DFT results

| compound | symmetry | case | functional | remark | result |
|---|---|---|---|---|---|
| Au5Sn | R32 | In substituting for Sn, 1 in 4 | PET-OMAD-S (machine-learned potential) | - | substitution energy E$_{sub}$ -0.3 eV |
| Ag6 Ga1 Sn1 | P$\bar{6}$m2, hexagonal | - | r²SCAN | - | calculated density 9.678 g/cm3; mean NN distance 2.908 Å; unit-cell parameter a 5.915 Å; c lattice constant 4.732 Å; average distance between Ag and its 12 nearest neighbours 2.937 Å |
| Ag1 Au3 In1 | P3m1, trigonal | Zn on the In site, site fraction 1/6 | PBE | doubtful | DOS near E$_F$ (about ±0.4 eV) 0.304 states/eV per atom |
| In2Ga3AlAs3P3 | P1 | - | PET-MAD-S 1.6+D3(BJ) (machine-learned potential) | - | ΔE$_f$ -0.5 eV per atom |
| S4 Sb1 V1 | P$\bar{6}$m2, hexagonal | Pb on the Sb site, site fraction 1/4 | LDA | doubtful | net spin magnetisation per cell 1.101 μB |
| Pb1 Sb2 Te4 | - | Al on the Pb site in a sheet, site fraction 1/4 | SevenNet-0 (machine-learned potential) | - | substitution energy E$_{sub}$ 0.1 eV |
| PtNiGe2 | P21/m | - | PBE+rVV10L | - | DOS near E$_F$ (about ±0.2 eV) 0.365 states/eV per atom |
| O3 Sc1 Y1 (010) surface | P2$_1$/m, monoclinic | 3.7 Å thick film | WC | - | electron affinity (EA) 1.3 eV |
| La1 Mn2 Si2 (101) surface | I4/mmm, tetragonal | 3.7 Å thick film | PBE | - | net spin moment 1.2 μB/atom |
| S1 Sb2 Te2 | R3m, rhombohedral | Br on the Te site (6-fold site), site fraction 1/14 | PBE+D3(BJ) | - | unit-cell parameter a 4.158 Å; c lattice constant 28.86 Å; average distance from the dopant site to its 6 nearest neighbors 3.209 Å; per-atom volume change ΔV/V$_0$ 0.239 % |
| Si4 Ta1 Ti1 (110) surface | F222, orthorhombic | 6.2 Å thick film | LDA | - | mean NN distance 2.427 Å; distance between the top and bottom atomic planes of the slab 5.514 Å; shortest interatomic distance 2.362 Å |
| Al1 As2 Au1 Li2 | R3m, rhombohedral | - | MACE-MPA-0 (machine-learned potential) | - | VRH shear modulus G 21.21 GPa; Young's modulus (Voigt–Reuss–Hill average) 56.44 GPa; C$_{11}$ 90.07 GPa; C$_{12}$ 42.78 GPa; C$_{13}$ 39.06 GPa; C$_{33}$ 79.75 GPa |
| Co1 Pt1 Si2 | Pmc2$_1$, orthorhombic | - | PET-OMat-S (machine-learned potential) | - | softest optical mode frequency at q = 0 (negative if unstable) 81.15 cm-1 |
| N1 Ti1 | - | Cl on the N site, site fraction 1/16 | revTPSS | - | DOS near E$_F$ (about ±0.4 eV) 0.392 states/eV per atom |
| Ga5AlSiAs5 | R3 | close pair | SevenNet-l3i5 (machine-learned potential) | - | pair binding energy (negative = bound) -0.206 eV |
| B1 Ga1 P2 | R3m, rhombohedral | Mg on the Ga site, site fraction 1/7 | PET-OMat-S (machine-learned potential) | - | substitution energy E$_{sub}$ 0.8 eV |